r2SCAN with semicore states predicts that a Zn atom (bonded to 4 O at 1.93 to 2.04 Å) in melt-quenched amorphous InGaZnO$_4$ (quench rate 270 K/ps) (defect-free, quenched sample 1) (remark: such values missed their lab check; a learned potential made the glass) has a quadrupole coupling C_Q of ⁶⁷Zn of -23.5 MHz.